Simulation summary

rhombohedral Tl2CuAlCl6 [R3] was studied in r2SCAN+rVV10, where its density equals 4.98 g/cm^3 and its atomisation energy per atom equals 3.41 eV atom⁻¹.